Calculated properties

| crystal | symmetry | lab value | functional | result |
|---|---|---|---|---|
| SrRhGe | P4/nmm | - | PBEsol | phonon-limited resistivity at 300 K 33 μΩ cm |
| Cs$_2$LiTl$_2$Cl$_5$ | I$\bar{4}$m2 | - | HSE06 | theoretical least direct gap 3.99 eV |
| BaZn$_2$ThO$_5$ | P4/mmm | - | HSE06 | theoretical least direct gap 4.00 eV |
| OsRhIr$_6$ | Fm$\bar{3}$m | - | time-dependent LDA | main peak of electron energy loss by TDDFT 33.1 eV |
| YMgZn$_2$ | Fm$\bar{3}$m | - | r²SCAN | phonon-limited resistivity at 300 K along the best direction in r2SCAN 11.36 μΩ cm; ratio of the highest to the lowest resistivity by direction in r2SCAN 1; phonon-limited resistivity at 77 K by Ziman's formula in r2SCAN 2.02 μΩ cm; rise of the phonon-limited resistivity with temperature at 300 K in r2SCAN 0.35 % per K; Drude lifetime of the electrons at 300 K in r2SCAN 13.5 fs; plasma energy in r2SCAN 5.66 eV |
| RbPdH3 | I4/mcm | - | r²SCAN | volume 14 Å³/atom |
| HgB$_2$S$_4$ | P$\bar{1}$ | - | r2SCAN+rVV10 | density 3.84 g/cm³; energy above competing phases 39 meV/atom; cohesive energy 4.04 eV/atom |
| TmZn$_3$ | Pnma | - | r2SCAN, Reuss's bound at 300 K | Reuss bulk modulus at 300 K by r2SCAN 81 GPa |
| NbGeSb | P4/nmm | - | r²SCAN | volume 19 Å³/atom |
| Cs$_4$PbF$_6$ | R$\bar{3}$c | - | PBEsol | density 5.28 g/cm³ |
| Ca$_3$Cu$_2$O$_4$Cl$_2$ | I4/mmm | - | r²SCAN | volume 14 Å³/atom |
| LiZnGa$_2$ | P4/mmm | - | PBEsol | resistivity at 300 K of a square wire 8 nm wide 14.7 μΩ cm |
| Sn$_2$Sb$_2$Te$_5$ | P$\bar{3}$m1 | - | optB86b-vdW | energy of formation -0.2 eV/atom |
| CuSnNbS$_5$ | P2$_1$/m | - | r2SCAN+rVV10 | volume 21 Å³/atom |
| 4H-SnSe$_2$ | - | SnSe2 (phase not stated): band gap = 1.0 eV (single crystal, indirect) | HSE06 | theoretical band gap 1.1 eV |
| PtGe2Se4 | P2/m | - | r²SCAN | energy of formation -0.3 eV/atom |